First-principles data

With transition-state theory on r2SCAN+rVV10 (no better than guessing on published processes), we obtain for the initial uptake of HfCl4 after the inhibitor 3-hexyne (100 Pa; a layer with a one-molecule gap in each cell wherever it stays) on bare W(110) surface versus an amorphous Si$_{3}$N$_{4}$ surface with 4.3 NH$_{2}$ per nm² and 4.3 NH per nm² (precursor pressure at the surface 10 Pa) (remark: this method missed its lab check on sticking probabilities; first steps on ideal surfaces, not a film's selectivity; one patch of a glass that a learned potential made; the slab has a lower form; this approach missed its lab check on selectivity; uptake on Si3N4 may be too high; uptake on W(110) is rough) a log10 of the uptake rate on W(110) over that on Si3N4 (150 °C) of -0.3, a log10 of the uptake rate on W(110) over that on Si3N4 (250 °C) of -1.0 and a log10 of the uptake rate on W(110) over that on Si3N4 (350 °C) of -1.9.